Computed values

Crystal & Symmetry & Case & Theory & Remark & Change of the net moment by a vacancy [μB] \\
\hline
monoclinic HgCu2SiTeS3 & Cm & neutral V_Cu & r²SCAN & - & 0.00 \\
orthorhombic AlGaNiO4 & Imma & neutral V_O & r²SCAN & - & 0.00 \\
K2Mo3O10 & C2/c & neutral O vacancy & r²SCAN & - & 2 \\
cubic Zr3YN4 & Pm-3m & neutral V_N & r²SCAN & - & 0.00 \\
MnB2O4 & P21/c & neutral O vacancy & r2SCAN+U & - & 0.00 \\
orthorhombic Na2SiO3 & Cmc2_1 & neutral V_O & HSE & - & 0.00 \\
monoclinic CdCs3Te3 & C2/m & neutral V_Te & r2SCAN+rVV10 & - & 0.00 \\
trigonal PtS2 & P-3m1 & neutral V_S & HSE & - & 0.00 \\
orthorhombic ZrHf4N6 & Cmcm & neutral V_N & r²SCAN & - & 0.00 \\
cubic SrTiO3 & Pm-3m & neutral O vacancy & r²SCAN & - & 0.00 \\
Heusler MnNi2Sb & Fm-3m & neutral V_Mn & r²SCAN & - & -4.08 \\
tetragonal MgLiKSe2 & I-4m2 & neutral V_Se & HSE & - & 0.00 \\
Cu2MgSnTe4 & I-42m & neutral Te vacancy & HSE & - & 0.00 \\
lautite (CuAsS) & - & neutral V_Cu & r²SCAN & - & 0.00 \\
orthorhombic Zn9Ag2Y3 & Immm & neutral V_Zn & r2SCAN+rVV10 & - & 0.00 \\
monoclinic CuSbS3 & P2_1/c & neutral V_Sb & r2SCAN+rVV10 & unsure & 0.00 \\
tetrarooseveltite (BiAsO4) & - & neutral V_O & PBE0 & - & 0.00 \\
AgZn2AlTe4 & I-42m & neutral Ag vacancy & r2SCAN+rVV10 & - & 0.00 \\
Hf3TaN2 & Cmcm & neutral N vacancy & r²SCAN & - & 0.00 \\
cubic Al2Mo3N & P4_132 & neutral V_N & r²SCAN & - & 0.00 \\
monoclinic SnHfO4 & P2/c & neutral V_O & r²SCAN & - & 0.00 \\
Ca3PtBi2 & Pnma & neutral Ca vacancy & r²SCAN & - & 0.00 \\
tetragonal TiCu4S4 & I-42m & neutral V_Cu & r²SCAN & - & 0.00 \\
hexagonal TlPdLa & P-62m & neutral V_La & r²SCAN & - & 0.00 \\